With SOGGA, we obtain for the (001) face of orthorhombic GaPdSc (Pnma, No. 62) (3.7 Å slab) a D(E) averaged from about 0.2 eV below to about 0.2 eV above EF of 1.227 states/eV per atom.

Calculations on the (10-10) face of hexagonal In3RhIr2Mg3 (P-62m, No. 189) (13.2 Å slab) with HISS yield a D(E) averaged from about 0.2 eV below to about 0.2 eV above EF of 0.330 states/eV per atom.

Calculations on the (100) surface of Ag2CuSnSe4 (I-4) (8.8 Å film) with HSEsol yield a D(E) averaged from about 0.2 eV below to about 0.2 eV above EF of 0.310 states/eV per atom.

Calculations on a (010) film of TiV6Mo5 (about 13 Å thick ({110} on the underlying cubic axes), with Ta for the outermost V) with r2SCAN yield a D(E) averaged from about 0.2 eV below to about 0.2 eV above EF of 1.013 states/eV per atom.

With LDA, we obtain for a film, in (110) orientation, of Al5CuRu4 (~9 Å thick ({310} of the parent cubic lattice), outermost Ru replaced by Pt) a D(E) averaged from about 0.2 eV below to about 0.2 eV above EF of 0.477 states/eV per atom.

Calculations on the (11-20) face of rhombohedral InTi2N (R3m, No. 160) (6.1 Å slab) with r2SCAN+SOC yield a D(E) averaged from about 0.2 eV below to about 0.2 eV above EF of 0.592 states/eV per atom.

Calculations on the (11-20) surface of Pt2Cu3Al2 (R3m) (4.1 Å film) with LDA yield a D(E) averaged from about 0.2 eV below to about 0.2 eV above EF of 0.661 states/eV per atom.

Calculations on the (11-20) surface of Ti4SiC2S (P-6m2) (4.6 Å film) with LDA yield a D(E) averaged from about 0.2 eV below to about 0.2 eV above EF of 0.532 states/eV per atom.

Calculations on the (110) face of tetragonal Ru3MoSi2 (P4/mmm, No. 123) (8.1 Å slab) with HSE06 yield a D(E) averaged from about 0.2 eV below to about 0.2 eV above EF of 0.318 states/eV per atom.

With r2SCAN, we obtain for a film, in (110) orientation, of BiPdCa (~7 Å thick, outermost Ca replaced by La) a D(E) averaged from about 0.2 eV below to about 0.2 eV above EF of 0.656 states/eV per atom.

With HISS, we obtain for the (11-20) surface of LaPd2Ga (R-3m) (13.1 Å film) a D(E) averaged from about 0.2 eV below to about 0.2 eV above EF of 0.485 states/eV per atom.

With mTASK, we obtain for the (110) surface of Ni2CuAl3 (P4/mmm) (8.2 Å film) (remark: doubtful) a D(E) averaged from about 0.2 eV below to about 0.2 eV above EF of 0.338 states/eV per atom.

Calculations on the (100) face of tetragonal MnNb2Si2 (P4/mbm, No. 127) (9.5 Å slab) with r2SCAN (remark: not the ground state) yield a D(E) averaged from about 0.2 eV below to about 0.2 eV above EF of 0.683 states/eV per atom, a DOS spin polarization near EF of 1.03 % and a maximum atom-resolved spin moment of 3.823 μB.

With HSE06, we obtain for monoclinic CoCeC2 (Cc, No. 9) a D(E) averaged from about 0.2 eV below to about 0.2 eV above EF of 0.433 states/eV per atom.

With PBEsol, we obtain for tetragonal Cu4MnS5 (I-4, No. 82) a D(E) averaged from about 0.2 eV below to about 0.2 eV above EF of 0.448 states/eV per atom, a DOS spin polarization near EF of 38.15 %, an arithmetic mean of the Voigt and Reuss shear moduli of 23.83 GPa, a Hill Young's modulus EH of 66.01 GPa, an elastic stiffness constant C11 of 123.0 GPa and an elastic stiffness constant C12 of 78.76 GPa.

With r2SCAN+SOC, we obtain for tetragonal Al4GaY5 (P4/mmm, No. 123) a D(E) averaged from about 0.2 eV below to about 0.2 eV above EF of 0.343 states/eV per atom.